Within r2SCAN-D4//ωB97X-D3(BJ), the gas-phase dissociative ionization e⁻ + HfCp2F → HfCp2 + F⁺ + 2 e⁻ (remark: not checked against measurements; a ground state's spin is unsure) is found to have a thermochemical threshold energy at 0 K of 24.36 eV.
the gas-phase dissociative electron attachment e⁻ + Si(nPr)F3 → Si(nPr)F2⁻ + F was studied in ωB97M-V//ωB97X-D3(BJ) (remark: not checked against measurements), where its thermochemical threshold energy at 0 K equals 5.31 eV.
the gas-phase ion-pair formation e⁻ + Si(NMe2)2(OiPr) → Si(NMe2)2⁺ + OiPr⁻ + e⁻ was studied in r2SCAN-D4//ωB97X-D3(BJ) (remark: not checked against measurements), where its thermochemical threshold energy at 0 K equals 8.60 eV.
the gas-phase reaction e + NbF₂Cl → NbFCl + F⁺ + 2e was studied in r2SCAN-D4//ωB97X-D3(BJ) (remark: not checked against measurements), where its thermochemical threshold energy at 0 K equals 23.44 eV.